Simulation summary

Crystal, Method, Remark, Minimum adatom–Ru distance at the TS of the lowest-barrier hop [Å], hTS of the easiest hop (zero at the clean surface's outermost atom) [Å], Bader partial charge at the lowest-barrier hop's transition state [e], Hirshfeld spin moment (absolute value) of the diffusing adatom at the top of the lowest hopping barrier [μ_B]
single adatom of Co on the Pt(111) substrate capped with one pseudomorphic Ru layer, PBEsol, the added element's arrangement is assumed, 2.23, 1.52, 0.12, 1.71